First-principles data

MS1 predicts that Sn₇Ge₇Si₂ (P3m1, trigonal) (remark: doubtful: it includes the strain energy of another functional's geometry) has an E_form of 0.1 eV/atom.
HSE predicts that Pb₃SnHgS₅ (R3m, rhombohedral) has an E_form of -0.4 eV/atom.
GGA-PBEsol gives MgZnMo₂As₄ (P-3m1, trigonal) an E_form of -0.2 eV/atom.
r²SCAN predicts that Rh₂Al₃ (I4/mmm, tetragonal) has an E_form of -0.9 eV/atom.
SevenNet-l3i5 (machine-learned potential) predicts that Ti2MnCdC (P4/mmm) has an E_form of -0.3 eV/atom.
LDA predicts that RbSnBi (P6₃mc, hexagonal) has an E_form of -0.3 eV/atom.
r²SCAN predicts that HfMnSb (P4/nmm, tetragonal) has an E_form of -0.2 eV/atom.
GGA-PBEsol gives MgZnHg₄Te₆ (Cm, monoclinic) an E_form of -0.3 eV/atom.